We ran PBE on Li2NiF4 (space group Imma) and found that its energy of formation is -2.42 eV per atom.

When BVO (space group #5) is calculated with PBE, the energy of formation is -1.83 eV per atom.

We ran PBE on MnFe2CoB4 (space group #6) and found that its energy of formation is -0.39 eV per atom.

When Tl2PtS2 (space group Immm) is calculated with r²SCAN, the energy of formation is -0.46 eV per atom.

We ran r²SCAN+rVV10 on Pb7Br2Cl12 (space group P-6) and found that its energy of formation is -1.37 eV per atom.

When LiSClO3 (space group #1) is calculated with r²SCAN, the energy of formation is -1.53 eV per atom.

When Li5Mg3MoO8F (space group #157) is calculated with r²SCAN, the energy of formation is -2.58 eV per atom.

We ran r²SCAN on YbGaGe (space group P63/mmc) and found that its energy of formation is -0.67 eV per atom.

When LiNdSb2 (space group #129) is calculated with r²SCAN+rVV10, the energy of formation is -1.01 eV per atom.

When sodium hexahydroxyplatinate(IV) (space group #147) is calculated with r²SCAN+rVV10, the energy of formation is -1.22 eV per atom.

When ilmenite-type LiAsO3 (space group R-3) is calculated with r²SCAN+rVV10, the energy of formation is -1.77 eV per atom.

When stannite Cu2HgSnSe4 is calculated with r²SCAN+rVV10, the energy of formation is -0.32 eV per atom.

When GdTiNbN4 (space group #38) is calculated with r²SCAN, the energy of formation is -1.52 eV per atom.

We ran r²SCAN on V5IrSi2 (space group #5) and found that its energy of formation is -0.61 eV per atom.

When Li2Be(CO3)2 (space group #1) is calculated with HSE06, the energy of formation is -1.93 eV per atom.

We ran HSE06 on K3AgO2 (space group P42/mcm) and found that its energy of formation is -0.87 eV per atom.